{"compound": "HgZnSeTe", "space_group": "R3m, No. 160", "method": "r²SCAN", "remark": "without LO-TO splitting", "top optical phonon [cm-1]": 174}